According to ωB97M-V//ωB97X-D3(BJ), CS⁺ → S⁺ + C (gas phase) (remark: not checked against measurements) has a dissociation energy at 0 K of 6.27 eV.